Simulation summary

| Formula | Symmetry | System | Method | Remark | Result |
|---|---|---|---|---|---|
| Mo | Im-3m | free-standing 0.73 nm thick (111) film, 8 atomic layers, with 5.8 H atoms/nm² adsorbed in an ordered layer on the top face, 300 K, current along [1-21] | PBEsol on rescaled r2SCAN geometries | not checked against measurements | ballistic conductance per unit width 4.88 G₀/nm; ballistic Landauer conductance per cross-sectional area G/A 0.524 ×10¹⁵ S/m²; ballistic conductance per unit area relative to bulk 0.410; σ/σ_bulk (same constant τ) 0.129; G_bal/G_bal,clean along the same crystal direction 0.685 |
| GaN:Mg (P63mc, [Mg] = 2.7×10²¹ cm⁻³, 6.25% of Ga sites) | - | neutral dopants on a regular lattice, r2SCAN cell of the dopant-free crystal | r2SCAN | the same calculation in HSE06 missed its lab check | spin-orbit correction to the optical mass of the rigid-band host at equal hole concentration 0.0 % |
| In-doped Si (Fd-3m, 3.12 at.% substitutional In, 1.5×10²¹ cm⁻³) | - | neutral dopants in a periodic supercell, undoped r2SCAN lattice parameters, without SOC | HSE06 on r2SCAN geometries | this method missed its lab check | theoretical hole-induced band gap change in the pristine host (jellium model, equal carrier density) 0.004 eV; m*_opt (undoped host + jellium, same hole concentration) 0.393 m_0; unscreened ħω_p (undoped host, same hole concentration in jellium) 2.33 eV |
| monoclinic InGaZnO4 | No. 10 | complex of W substituting for In and the O self-interstitial (W_In–O_i), Ga and Zn ordered in rows, charge +3, on the In site with 6 O at 2.17 to 2.23 Å and the O site with 1 Ga at 1.94 Å and 3 In at 2.21 to 2.23 Å, atom: W with 7 O at 1.88 to 2.24 Å, part of the defect | r2SCAN ΔSCF | such values missed their lab check, which had only other elements; less sure, as charge may have moved towards the hole | W 4f binding energy minus that of tungsten substituting for gallium in charge state +3 -0.25 eV; core-hole screening contribution to the W 4f binding-energy shift with respect to substitutional W_Ga with charge +3 -0.17 eV |